Computed values

When an As vacancy near the interface of pseudomorphic In0.5Ga0.5As on InP(001) (9.6 Å into the In0.5Ga0.5As from interface 2, at a site bonded to 2 Ga + 2 In) is calculated with HSE06 (remark: one site in one model; one charge is only metastable; not converged with the cell's size; this method missed its lab check; includes rebonding), the defect transition level above the valence band of In0.5Ga0.5As for charge -1 → -2, without lattice relaxation after the transition is 1.54 eV, the lattice relaxation energy following the vertical -1 → -2 transition is 0.38 eV, the defect transition level above the valence band of In0.5Ga0.5As for charge -2 → -1, without lattice relaxation after the transition is 0.66 eV, the lattice relaxation energy following the vertical -2 → -1 transition is 0.50 eV and the total mass-weighted displacement, -1/-2 is 9.0 amu^½ Å.